First-principles data

formula  space group  system  method  result
Ni2SiO5  C2/m, #12  -  HSE06  atomic volume 11.0 Å3/atom
HfTcSb  I4/mmm, #139  -  r2SCAN  net magnetic moment μ 0.00 μB per atom
NiAl3Ge  R3m, #160  -  r2SCAN  calculated Eg 0.00 eV
Bi3InO6  R-3, #148  -  HSE06  calculated lowest direct bandgap 3.42 eV
LiCoNi4Ga2  R-3m, #166  (11-20) surface plane  PBEsol  surface energy σ 1.71 J m-2
TiIn2C  P4/nmm, #129  -  r2SCAN  crystal density 6.50 g/cm3; crystal binding energy relative to isolated atoms 4.75 eV/atom; electronic density of states at the Fermi level N(EF) 0.27 per eV per atom
V4Si  Cmmm  -  r2SCAN  formation enthalpy -0.37 eV/atom
Ta4V13Cr3B16  Pmmm, #47  -  r2SCAN  atomic volume 9.9 Å3/atom